Computed values

AsMg2PZn in P3m1, No. 156, neutral Zn_{P} defect, 30-site supercell, all Δμ = 0 relative to the elemental phases by PET-OMat-S+D3(BJ) (machine-learned potential) -> formation enthalpy 2.9 eV
Ru2CoAl3 in Cmmm, neutral Ru vacancy, 24-atom cell by PBE (remark: doubtful) -> density of states within about 0.4 eV of the Fermi energy 0.602 states/eV per atom
O8SnTi3 in R-3, No. 148 by PBE -> calculated band gap E_g 1.7 eV
CuSi2Zr in P4/nmm, No. 129 by PBE -> calculated band gap E_g 0.0 eV
Mg5O7Zn2 in C2/m, No. 12, neutral V_{Mg} defect (site 3 of 3), 42 atoms/cell by PBE (remark: doubtful) -> total magnetic moment per cell 2 μB
Hf2IMgN3 in P4/mmm, No. 123, (110) facet, slab thickness = 6.7 Å by PBE -> calculated band gap E_g 0.5 eV
Mo2Ta in Fmmm, No. 69 by AM05 -> density of states within about 0.2 eV of the Fermi energy 0.527 states/eV per atom, average Fermi velocity 7.347 10⁵ m/s
BaZnF4 in Cmc21, (110) surface, 8.0 Å film by PBE0@PBE -> calculated lowest direct bandgap 7.738 eV
BaO6SrTi2 in P4/mmm, No. 123 by LDA -> a-axis length 5.524 Å, unit-cell edge length c 3.900 Å, calculated density 5.813 g cm⁻³, avg. NN distance r_NN 2.111 Å, average distance from Ti to its 6 nearest neighbors 1.952 Å
zinc-blende CoN, (110) facet, slab thickness = 4.5 Å by vdW-DF-cx (remark: doubtful: it includes the strain energy of another functional's geometry) -> specific surface energy 1.7 J/m2
WMoSe4 in P-6m2, Ta substituting for W, 1 in 4 by rev-vdW-DF2 (remark: doubtful: the moment doesn't fit the electron count, so bands are partly filled on this k-mesh) -> total magnetic moment per cell 0.558 μB, largest local magnetic moment (spin contribution) 0.087 μB
wurtzite AlN in P63mc, neutral H interstitial, 48-atom cell by mBJ -> total magnetic moment per cell 1 μB, largest local magnetic moment (spin contribution) 0.377 μB
C6Hf5Nb in P-3m1, No. 164, Sn_{Nb} defect, substituted fraction x = 1/4 by r2SCAN -> a-axis length 3.271 Å, unit-cell edge length c 16.01 Å, ⟨d_NN⟩ (dopant site, 6-fold coordination) 2.326 Å, volumetric strain based on volume per atom 0.776 %
Pt2S3Se5Sn2, freestanding sheet by HSE06 (remark: doubtful: it includes the strain energy of another functional's geometry) -> alloy formation energy referenced to the corresponding SnPtS4 and SnPtSe4 sheets 19.18 meV/atom
D019 AlZr3 by rSCAN -> density of states within about 0.2 eV of the Fermi energy 0.789 states/eV per atom
ordered Cd0.25Zn0.75S in P3m1, No. 156, neutral V_{Zn} defect (site 1 of 3), 32 atoms/cell by PBE (remark: doubtful: the moment doesn't fit the electron count, so bands are partly filled on this k-mesh) -> total magnetic moment per cell 1.643 μB, largest local magnetic moment (spin contribution) 0.180 μB